Calculated properties

With r²SCAN, with the LDA for the positron, we obtain for Mn$_2$Ni (Immm) (vacancy: Ni) a positron lifetime in the defect-free lattice of 113 ps.
With r²SCAN, we obtain for YZnSn (P63/mmc) a cell volume per atom of 23.1 Å³/atom.